DFT results

Compound & System & Functional & Remark & Length of the breaking Mo-F bond in the transition state [angstrom] & TS F···Zn distance (bond formation) [angstrom] & ν_imag of the transition state (magnitude, slab frozen) [cm⁻¹] & Bader charge on the adsorbate in the transition state (net) [e] & ZPE difference between transition state and initial state [eV] \\
\hline
MoOF4* + Zn* → MoOF3* + ZnF* over Mo(110) at an Zn precoverage of 14.3 per nm² & cell cross-section 1.12 nm^2 & rev-vdW-DF2 & the barrier may be too low, as DFT didn't follow the whole path; DFT didn't follow the whole path & 1.96 & 2.52 & 34 & -0.80 & -0.01 \\